We ran DFT-r2SCAN on PtS (platinum(II) sulfide) (P4$_2$/m, No. 84) and found that its band gap's slope at 300 K (by thermal expansion) is -0.03 meV/K, its band gap's zero point shift (by thermal expansion) is -6 meV and its band gap's shift at 300 K (by thermal expansion) is -12 meV.

We ran r2SCAN+SOC on ZnSnAsP (I2$_1$2$_1$2$_1$, No. 24) (remark: The undoped crystal's own electrons and holes change the coefficient by 10 μV/K or more up to 10¹⁸ per cm³ at 900 K, and the second set's often at heavier doping and lower temperature too. Those values hang on the gap, and on giving electrons and holes the same relaxation time. r2SCAN usually makes a gap too narrow. HSE06 gives these bands a gap of 1.13 eV) and found that its undoped conductivity over relaxation time (600 K) is 0.0032 ×10¹⁸ per Ω m s and its undoped conductivity over relaxation time (900 K) is 0.059 ×10¹⁸ per Ω m s.

When Li$_3$Y(BO$_3$)$_2$ (P2$_1$/c, No. 14) is calculated with DFT-r2SCAN, the vibrational free energy (50 K) is 96 meV/atom, the vibrational free energy (100 K) is 96 meV/atom, the vibrational free energy (200 K) is 90 meV/atom, the vibrational free energy (298 K) is 78 meV/atom, the vibrational free energy (600 K) is 13 meV/atom and the vibrational free energy (1000 K) is -126 meV/atom.

When BaAl$_4$As$_2$O$_{12}$ (I4/m, No. 87) is calculated with DFT-r2SCAN, the strongest infrared line is 525 cm-1, the strongest infrared line's intensity is 4255 km/mol, the total infrared intensity is 14504 km/mol and the highest polar longitudinal frequency is 869 cm-1.

We ran r2SCAN and r2SCAN+rVV10 on AgAlGeTe$_4$ (I$\bar{4}$, No. 82) and found that its largest Pockels coefficient is 10.7 pm/V, its largest n3r is 348 pm/V and its largest n3r over the permittivity along the field is 28.8 pm/V.

We ran DFT-r2SCAN on Lu$_3$NbO$_7$ (P$\bar{1}$, No. 2) and found that its nearest neighbours (Nb–O) is 1.95 Å and its nearest neighbours (Lu–O) is 2.14 Å.

When electrons in LiSr2NH2 (Pnma) is calculated with HSE06+SOC, the Seebeck coefficient at 600 K (doping 1e+18 per cm³) is -725 μV/K, the Seebeck coefficient at 600 K (doping 1e+19 per cm³) is -527 μV/K, the Seebeck coefficient at 600 K (doping 1e+20 per cm³) is -330 μV/K and the Seebeck coefficient at 600 K (doping 1e+21 per cm³) is -153 μV/K.

We ran r2SCAN+U on orthoferrite SmFeO$_3$ (Pnma, No. 62) (at 300 K) and found that its cubic forces at classical thermal displacements percent of harmonic is 14, its four phonon percent of heat carrying phonons scattering is 5 and its tunnelling percent of conductivity is 7.

When n-type carriers in Zn$_4$OF$_6$ (P4$_2$/nmc, No. 137) is calculated with r2SCAN+SOC, the Seebeck coefficient at 900 K (doping 1e+18 per cm³) is -519 μV/K, the Seebeck coefficient at 900 K (doping 1e+19 per cm³) is -323 μV/K and the Seebeck coefficient at 900 K (doping 1e+20 per cm³) is -144 μV/K.

In experiments on ZnSe (F-43m), the static permittivity is 8.66. When ZnSe (zinc selenide) (R3m, No. 160) is calculated with DFT-r2SCAN, the static dielectric constant is 9.3.

In the lab, CrB (CrB type, Cmcm) shows a linear thermal expansion coefficient of 12.3 10⁻⁶/K. We ran DFT-r2SCAN on tetragonal chromium monoboride (I4$_1$/amd, No. 141) and found that its mean linear thermal expansion (100 K) is 1.6 ppm/K, its mean linear thermal expansion (200 K) is 4.7 ppm/K, its mean linear thermal expansion (300 K) is 6.6 ppm/K, its mean linear thermal expansion (400 K) is 7.8 ppm/K, its mean linear thermal expansion (500 K) is 8.5 ppm/K and its mean linear thermal expansion (700 K) is 9.3 ppm/K.

We ran DFT-r2SCAN on Sr$_4$MgSi$_2$N$_6$ (Fddd, No. 70) and found that its rms displacement at 298 K (Si, a) is 0.065 Å, its rms displacement at 298 K (Si, b) is 0.070 Å, its rms displacement at 298 K (Si, c) is 0.067 Å, its rms displacement at 298 K (N, a) is 0.079 Å, its rms displacement at 298 K (N, b) is 0.089 Å and its rms displacement at 298 K (N, c) is 0.094 Å.

We ran HSE06+SOC on mobile holes (h⁺) in Zn$_3$In$_2$F$_8$ (C2/m, No. 12) and found that its Seebeck coefficient at 600 K (doping 1e+18 per cm³) is 670 μV/K, its Seebeck coefficient at 600 K (doping 1e+19 per cm³) is 471 μV/K, its Seebeck coefficient at 600 K (doping 1e+20 per cm³) is 275 μV/K and its Seebeck coefficient at 600 K (doping 1e+21 per cm³) is 98 μV/K.

When LiScF$_4$ (lithium scandium tetrafluoride) (I4$_1$/a, No. 88) (at 300 K) is calculated with DFT-r2SCAN, the lattice thermal conductivity within one 100 nm grain (a) is 4.2 W/(m K), the lattice thermal conductivity within one 100 nm grain (b) is 4.2 W/(m K) and the lattice thermal conductivity within one 100 nm grain (c) is 4.6 W/(m K).

When CsHSO₄ (P2₁/c) is calculated with DFT-r2SCAN, the electron Frohlich coupling is 4.69, the electron polaron binding is 154 meV, the electron polaron mass is 1.7 m_e, the hole Frohlich coupling is 28.8 and the mean longitudinal polar phonon is 31 meV.

We ran DFT-r2SCAN on LiCoAs (P4/nmm, No. 129) and found that its volume is 14.3 Å³ per atom.